DFT results

According to LDA, F1 H1 O1 Sr1 (P6₃mc) (remark: doubtful: it relaxed to a cell whose proportions differ from the given one's by over 8%) has an atomic volume of 12.2 Å³/atom.
According to PBEsol, Ga3 Sn1 Y4 (Pmm2) has an atomic volume of 24.0 Å³/atom.
According to MACE-MPA-0+D3(BJ) (machine-learned potential), Nd2 O12 Pb2 W2 Zn1 (R3̄) has an atomic volume of 13.2 Å³/atom.
At the HSE06 level, Al15 Ge5 La3 O37 (Cc) shows an atomic volume of 10.3 Å³/atom.
According to PET-OMat-S (machine-learned potential), Sc3Ni4Zn2 (C2/m) has an atomic volume of 15.0 Å³/atom.
At the LDA level, Cr1 V1 (Imma) shows an atomic volume of 11.6 Å³/atom.
According to r2SCAN, Co3 Cu3 Mo4 (P3m1) has an atomic volume of 13.4 Å³/atom.
At the PBEsol level, Cu5 Ta3 (Cmmm) shows an atomic volume of 14.0 Å³/atom.